Simulation summary

GaInNSb (P3m1), (0001) in-plane biaxial strain of +1%, no out-of-plane cell relaxation | DFT-r2SCAN (remark: doubtful) | mean Fermi velocity 4.308 10⁵ m/s
S2Se2VW, freestanding sheet | DFT-PBE (remark: doubtful) | work function 5.8 eV